PBEsol predicts that SSb4Se3Te4 in P1 has a volume of 29 Å³/atom. HSE06 predicts that a (100)-oriented slab of Pd2SnTi (about 8 Å thick ({110} on the underlying tetragonal axes), with Rh for the outermost Pd) has a density of states within about 0.2 eV of the Fermi level of 0.464 states/eV per atom, a spin polarisation near the Fermi level of 20.22 % and a largest spin moment on one atom of 1.207 μB. HSE12 gives Ga4SSeTe2 in Pm a calculated band gap of 1.5 eV. r2SCAN+D3(BJ)-ATM gives neutral Zn on the La site (Zn_La) (site 1 of 2) in AlLaZn in Imm2 (24-atom cell) (remark: doubtful: the average over energy may be far from the value at the Fermi level itself, and can even change the other way) a density of states within about 0.4 eV of the Fermi level of 0.453 states/eV per atom. PET-MAD-S 1.6+D3(BJ) (machine-learned potential) gives Br4Cl2LuY in C2 a shear modulus (Hill average) of 6.15 GPa, a Young's modulus (Hill average) of 15.52 GPa, a highest zone-centre vibration of the computed cell of 258.6 cm⁻¹, an energy of mixing from YClBr2 and LuClBr2 in the C2/m structure of -2.969 meV/atom and a Poisson's ratio (Hill average) of 0.262. HSE06 gives In3Al2Sb5 in Cm a calculated widest gap near the Fermi level of 0.902 eV and a calculated gap between filled and empty levels of 0.902 eV. PET-OMat-S (machine-learned potential) predicts that Mo4S2Se3Te3 in Pm (remark: doubtful: it includes the strain energy of another functional's geometry) has an energy of mixing from Mo2STe3 and Mo2SSe3 in the Pmn21 structure of 17.28 meV/atom. HSE06 gives CGaMo2 MAX phase in P63/mmc a density of states within about 0.4 eV of the Fermi level of 0.430 states/eV per atom. N12 predicts that Pb substituting for In in In2GaAlTe4 in I-42m (1 in 8) (remark: doubtful: it includes the strain energy of another functional's geometry) has a substitution energy of 0.2 eV. HSE06 predicts that As2KNaPd in Cmcm has a volume of 25 Å³/atom. HSE06 gives an O7PV3(11-20) slab in R3m (12.0 Å film) an electron affinity of 3.2 eV. r2SCAN predicts that a L12 Co3Pd(111) slab (8.3 Å film) has a mean distance to the nearest neighbour of 2.461 Å, a distance between the film's outermost nuclei of 6.676 Å and a shortest distance between two atoms of 2.423 Å. LDA predicts that Cl8NbW in C2 has a density of states within about 0.4 eV of the Fermi level of 0.444 states/eV per atom. PBEsol gives a ScTi3(001) slab in Cmcm (9.3 Å film) a work function of 4.1 eV. PET-OMat-S (machine-learned potential) predicts that Ag2CaMg4Sr in Pmm2 has a volume of 26 Å³/atom. r2SCAN gives NiPt4Si3Sr2 in P-4m2 a density of states within about 0.4 eV of the Fermi level of 0.647 states/eV per atom. r2SCAN+rVV10 gives a sheet of NiCO5 in P1 (1 layer) a cleavage energy of 0.3 J/m2. r2SCAN predicts that Sc-site Sr (Sr_Sc) in CuScSe4Zr in Imma (1 in 4) has a substitution energy of 1.3 eV. BLYP gives the (001) surface of AuCu3Al2 in I41/amd (5.7 Å film) (remark: doubtful) a work function of 3.9 eV. PBEsol predicts that a (001)-oriented slab of NiSi2Y2 (about 9 Å thick (on the ordered crystal's own axes), with La for the outermost Y) has a density of states within about 0.2 eV of the Fermi level of 0.683 states/eV per atom. PET-MAD-S 1.6 (machine-learned potential) gives a neutral H interstitial in Nb2WMoSi8 in Cmm2 (36-atom cell, from the pure elements) a formation energy of 0.5 eV. PBEsol gives an AsPdRu(110) slab in F-43m (12.1 Å film) a density of states within about 0.2 eV of the Fermi level of 0.674 states/eV per atom. HSE06 predicts that Al substituting for Cu in L12 AuCu3 in Pm-3m (1 in 24) has a substitution energy of -0.7 eV. r2SCAN predicts that a (110)-oriented slab of CaO3Sn (about 12 Å thick (on the ordered crystal's own axes)) has an ionization energy of 5.8 eV.